DFT results

TaIr4Al5 [P4/mmm] | DFT-r2SCAN | colour CIELAB (L*) 77 | colour CIELAB (a*) 1 | colour CIELAB (b*) 8 | colour CIELAB (C*) 8